First-principles data

HSE06 predicts that an O vacancy in the interfacial region between an amorphous Al2O3 film and the ZnO(11-20) substrate (0.5 Å into the amorphous Al2O3 from interface 1, at a site bonded to 2 Al + 1 Zn, Fermi level at the VBM of ZnO, against O2 molecules) (remark: one site in one model; a lower structure may be missing; not checked against measurements) has a formation energy, charge state +2 of -1.21 eV.
r²SCAN on r²SCAN+rVV10 geometries gives the reaction Si-O + NH3 → Si-NH2 + H-O of one molecule with one Si-O bond in amorphous HfSiO4 (at one 1.59 Å bond picked as typical, with the attacked Si bonded to 4 O, and the leaving O to 1 Si and 1 Hf at an angle of 157° to the bond) (remark: barely checked against measurements; a learned potential made the glass; other bonds change too; probably about 0.2 eV too low, to judge by coupled cluster on molecules; the search is unsure in glasses with a metal; includes the molecule's move from another atom, where it may react more easily; the attacked bond doesn't fully break; a higher saddle may lie on the way) an activation energy Ea from the lowest-energy pre-reaction state at the bond of 3.29 eV.
r²SCAN on HSE06 geometries predicts that vanadium (V, which isn't a vacancy) on Si's site in zinc-blende SiGe (space group F-43m) (an ordered alloy, charge -1, spin 1, about Td symmetry, nucleus: Si with 4 Ge at 2.39 to 2.41 Å, 3.94 Å from the atom with the most spin, mean of 12 alike) (remark: the isotropic part lacks core polarization) has a Fermi-contact hyperfine coupling a for silicon-29 of -12.2 MHz and an anisotropic HF interaction constant b for ²⁹Si (defined by A∥ = a + 2b) of -0.33 MHz.
HSE06 predicts that the Sn–N complex (Sn(Hf)–N(i)) in monoclinic HfO2 (space group P2_1/c) (charge 0, spin 1/2, about C1 symmetry, nucleus: O with 1 N at 1.32 Å and 2 Hf at 2.15 to 2.48 Å, part of the defect, 1.32 Å from the atom with the most spin) has a ¹⁷O principal hyperfine coupling constant (smallest in magnitude) of 26.7 MHz, a ¹⁷O principal hyperfine coupling constant (middle by magnitude) of 30.6 MHz, a ¹⁷O HFC principal value Aii (greatest in magnitude) of -166 MHz and an A_iso^core(¹⁷O) of 54.1 MHz.
r2SCAN gives a Ga atom (bonded to 4 O at 1.82 to 1.92 Å) in gallium zinc oxide (amorphous, 1 Ga per 1 Zn) (pristine structure from quench run 5) (remark: such values missed their lab check; a learned potential made the glass) a ⁷¹Ga quadrupolar coupling constant C_Q of 12.7 MHz and an electric field gradient asymmetry parameter of 0.63.
RPBE on r²SCAN+rVV10 geometries gives a short-circuited Ru(0001)/wurtzite Al0.67Sc0.33N(0001)/Ru(0001) capacitor (8 cation planes thick, ordered alloy with zigzag chains of the rarer cation, hcp Ru strained to fit the film, abrupt single-domain model, with 1/3 N added for each outermost cation at its top interface, at the top electrode) (remark: the same calculation in r2SCAN+rVV10 missed its lab check; includes any change in the interface's bonding) an electron barrier change ΔΦn upon polarization switching (away from the electrode minus toward it) of 0.07 eV.
LAK on r²SCAN geometries predicts that an O atom (bonded to 1 In and 3 Zn; 3.76 Å from the defect) (the higher in coupling of 2 such) at an O vacancy (charge 0; the missing O was bonded to 1 In and 3 Zn; nearest metals Zn at 1.7 Å, In at 2.4 Å, Zn at 2.4 Å, Zn at 2.7 Å and Zn at 3.0 Å) in indium zinc oxide (amorphous, 1 In per 2 Zn) (remark: such values missed their lab check; a learned potential made the glass) has a ¹⁷O quadrupole coupling C_Q (eQV_zz/h) of 2.73 MHz.
harmonic transition-state theory on rev-vdW-DF2 predicts that the reaction SiCH3* → CH3* + Si* on Si-terminated HfSi(210) (axes b < c < a) (remark: this method missed its lab check on barriers) has a log10 of the rate constant of the forward reaction in s⁻¹ at 200 °C of 5.4, a log10 of the rate constant of the forward reaction in s⁻¹ at 300 °C of 6.6, a log10 of the rate constant of the forward reaction in s⁻¹ at 400 °C of 7.5 and a log10 of the reverse rate coefficient in s⁻¹ per surface site at 300 °C, for unit coverages of the reacting species of 9.1.
r²SCAN ΔSCF on r²SCAN+rVV10 geometries predicts that a surface Al atom (bonded to 6 O; 0.7 Å below the adsorbate-free surface's top heavy atom) beside reacted SiMe2Cl2 (split into C2H6ClSi (on O) and Cl (on Al)) on pristine α-Al2O3(0001) (adsorption density 0.73 nm⁻²) (remark: its lab check passed, but had no case like this; other products may be lower) has an Al 2p3/2 core-level shift with respect to the substrate line of 0.05 eV, an Al 2p3/2 CLS in the initial-state approximation, relative to the substrate peak of -0.05 eV and a screening component of the substrate-referenced aluminum 2p3/2 binding-energy shift of 0.10 eV.
HISS gives a Ge dangling bond (backed by two Si and one Ge) near the interface of SiO2 on relaxed Si0.75Ge0.25(001) (1.4 Å into the Si0.75Ge0.25 from interface 1, total charge 0, reaction: Ge• + H2O → Ge-OH + H) (remark: one path at one site in one model; the bonds that change differ from those named; the released atom ends up bonded, not free; more than one step, with one saddle converged; the products have a lower arrangement; not checked against measurements) an activation energy for the reverse reaction, Ea,r of 1.15 eV.
HSE06 gives the N–Zn complex (N(O)–Zn(Sn)) in tetragonal rutile SnO2 (charge 0, spin 1/2, about C1 symmetry, nucleus: Sn with 5 O at 2.03 to 2.08 Å and 1 N at 2.17 Å, 2.17 Å from the atom with the most spin) (remark: the isotropic part lacks core polarization) a smallest-magnitude principal value of the ¹¹⁹Sn hyperfine tensor of 250 MHz, a ¹¹⁹Sn hyperfine A-tensor eigenvalue with the second-largest absolute value of 255 MHz and a largest-magnitude principal value of the ¹¹⁹Sn hyperfine tensor of 275 MHz.
r2SCAN gives the P interstitial in CoAl (space group Pm-3m) (most stable position, P coordination: 4 Co + 4 Al, P source: P2(g)) (remark: not checked against measurements; run without spin, though r2SCAN would give the crystal moments; the small cell strains the interstitial, raising its energy) a solution energy E_sol excluding zero-point energy of 5.37 eV and a solution energy E_sol including zero-point energy of 5.43 eV.
RPBE//rev-vdW-DF2 predicts that HCO* → CO* + H* on D0₂₃-ZrAl3(110), Al-terminated (remark: not checked against measurements) has an energy of reaction with all species adsorbed separately of 0.01 eV.
r2SCAN predicts that the Pd interstitial in beta-MoSi2 (remark: may be far off, from a poor partition) has a Bader charge of the Pd atom in charge state 0 of -2.51 e.
HSE06 predicts that an oxygen divacancy (V(O)–V(O)) in zircon-type ZrSiO4 (charge -1, spin 1/2, about C2 symmetry, nucleus: Si with 3 O at 1.68 to 1.69 Å, 3.32 Å from the atom with the most spin, mean of 2 alike) (remark: this charge is never the stable one; the isotropic part lacks core polarization) has a Fermi-contact hyperfine coupling a for silicon-29 of 44.4 MHz and an anisotropic HF interaction constant b for ²⁹Si (defined by A∥ = a + 2b) of 1.54 MHz.
LAK on r²SCAN geometries gives an In atom (bonded to 6 O; 3.12 Å from the defect) at an O vacancy with one H 3.6 Å away (charge -1; as H on metal; the missing O was bonded to 3 In and 1 Ga; the metals nearest to the vacant site are Zn at 1.5 Å, Ga at 1.6 Å, In at 2.5 Å, Zn at 2.8 Å and Zn at 3.5 Å) in amorphous In-Ga-Zn oxide (In:Ga:Zn = 3:1:2) (remark: such values missed their lab check, which had only other elements; a learned potential made the glass; it may ionize in a larger cell; metals trap two of the electrons, and in HSE06 such forms are almost never as stable as charge +1) a C_Q(¹¹⁵In) of 125 MHz.